Simulation summary

r2SCAN meta-GGA predicts that PbTi3O7 (space group P21/m) has a percentage change in lattice constant a for a volume change of 1% of 0.40, a percentage b-axis strain at 1% volumetric strain of 0.16 and a Δc/c0 in percent at a ΔV/V0 of 1% of 0.44.

r2SCAN+rVV10 gives CdIn4Br6 (space group P4/mnc) an rms vibrational amplitude of cadmium along a single axis at T = 0 K of 0.048 Å, an rms vibrational amplitude of indium along a single axis at T = 0 K of 0.060 Å and an rms vibrational amplitude of bromine along a single axis at T = 0 K of 0.054 Å.

r2SCAN+U gives LaCrSbO6 (space group Cc) an rms vibrational amplitude of lanthanum along a single axis at T = 298 K of 0.084 Å, an rms vibrational amplitude of chromium along a single axis at T = 298 K of 0.069 Å, an rms vibrational amplitude of antimony along a single axis at T = 298 K of 0.067 Å and an rms vibrational amplitude of oxygen along a single axis at T = 298 K of 0.089 Å.

r2SCAN meta-GGA gives ScSbO4 (space group P21/c) (T = 300 K) a κ_lat of 22 W m⁻¹ K⁻¹, a κL (isotopically pure) of 22 W m⁻¹ K⁻¹, a κL at 100 nm grain size of 12 W m⁻¹ K⁻¹, a phonon thermal diffusivity of 8.5 mm²/s, an isochoric heat capacity per unit volume of 2.57 MJ/(m³ K) and an anharmonic phonon line width in % of frequency (heat-capacity-weighted average) of 1.1.

r2SCAN+U and HSE06 gives CaFeO2 (space group P-421m) a max. longitudinal piezo coefficient e of 0.61 C/m², a largest longitudinal piezoelectric modulus d of 9.2 pC/N, a max. piezo charge constant d (shear mode) of 20.3 pC/N, an absolute value of the hydrostatic piezoelectric charge coefficient of 0.0 pC/N, a maximum longitudinal piezoelectric voltage coefficient of 77.1 mV m/N and a maximum k_t² of 1.8 %.

r2SCAN meta-GGA gives TiV2Se4 (space group C2/m) an rms vibrational amplitude of titanium along a single axis at T = 0 K of 0.046 Å, an rms vibrational amplitude of vanadium along a single axis at T = 0 K of 0.045 Å and an rms vibrational amplitude of selenium along a single axis at T = 0 K of 0.040 Å.

r2SCAN + SOC gives AgHg2InS4 (space group Cm) (remark: The undoped crystal's own electrons and holes change the coefficient by 10 μV/K or more up to 10¹⁹ per cm³ at 300 K, up to 10²⁰ at 600 K and up to 10²⁰ at 900 K, and the second set's often at heavier doping and lower temperature too. Those values, of which some even have their sign reversed, hang on the gap, and on giving electrons and holes the same relaxation time. r2SCAN usually makes a gap too narrow. HSE06 gives these bands a gap of 0.68 eV) a carrier concentration n = p in the undoped material at 300 K of 7.1e+17 cm^-3, a carrier concentration n = p in the undoped material at 600 K of 4.7e+18 cm^-3 and a carrier concentration n = p in the undoped material at 900 K of 1.3e+19 cm^-3.

r2SCAN meta-GGA gives Sc5Bi4Se (space group I4/mmm) an electron-phonon interaction constant λel-ph of 0.37, a relative contribution of the three lowest phonon branches to λ of 27 %, a superconducting transition temperature of 0.00 K, a superconducting critical temperature Tc (anisotropic calculation) of 6.0 K, a renormalized Sommerfeld coefficient γ0(1 + λep) of 9.3 mJ/(K² mol of formula units) and a total DOS at the Fermi level (both spins) of 0.29 per eV per atom.